DFT results

| compound | space group | functional | lowest optical phonon frequency at Γ (imaginary shown as negative) [1/cm] |
|---|---|---|---|
| Al4N2PAs | I-42m | HISS | 185.6 |
| Ga3AlAs2Sb2 | P3m1 | PET-MAD-S 1.6 (machine-learned potential) | 44.23 |